Computed values

crystal & case & functional & remark & change in zero-point energy on sublimation [kJ/mol] \\
\hline
solid Ir(C6H10)(C5H5) (C6H10 has SMILES C=C(C)C(=C)C) & hypothetical P21/c molecular crystal with 4 formula units in the primitive cell, packing taken from the Co analog & rev-vdW-DF2 & this method missed its lab check on differences between like compounds & -3.1 \\
solid Hf(C9H27Si4)(NMe2)3 (C9H27Si4 has SMILES C[Si](C)(C)[Si-]([Si](C)(C)C)[Si](C)(C)C) & molecular crystal in the R3c structure, primitive cell of 2 formula units & rev-vdW-DF2 & this method missed its lab check on differences between like compounds & -3.1 \\